Simulation summary

Task: estimate the BEEF-vdW result for As2LiSn2 in R-3m, no. 166.
Answer: longitudinal speed of sound 3.08 km/s, transverse speed of sound 1.61 km/s and Debye temperature 170 K